We ran r2SCAN+DMFT at 600 K with a fixed double counting on Fe13Pt3 (#38) and found that its change in resistivity ρ on lowering the assumed scattering rate from Γ to Γ/10 is 9 %, its DMFT-calculated S²/ρ in the PM phase at 600 K is 0.0 μW/(cm K²) and its paramagnetic-state electron thermal conductivity at 600 K from dynamical mean-field theory is 18.2 W/(m K).